| Formula | Symmetry | Case | Method | Result |
|---|---|---|---|---|
| HgZn2Te3 | Cc | interstitial C | the study of a defect in DD-RSH-CAM (with r2SCAN+rVV10's lattice and size correction) | depth of the defect donor level below the conduction band edge (DD-RSH-CAM functional) 1.33 eV; DD-RSH-CAM acceptor ionisation energy of the defect, measured from the valence band edge 1.19 eV; deepest defect level from the nearest band edge (DD-RSH-CAM) 0.62 eV |
| AlZnPt2 | Fm-3m, cubic | - | r²SCAN | mass density 14.05 g/cc; E_compound − E_competing phases 69 meV/atom; cohesive energy E_c 4.91 eV atom⁻¹; N(E_F) 0.38 per eV per atom |